Within ωB97X-D3(BJ), gaseous Fe(CO)3(thf)⁻ (doublet, anion of: tricarbonyl(tetrahydrofuran)iron) is found to have a maximum Hirshfeld spin on an individual carbonyl ligand of -0.12 and a Hirshfeld spin population on the tetrahydrofuran ligand of 0.02.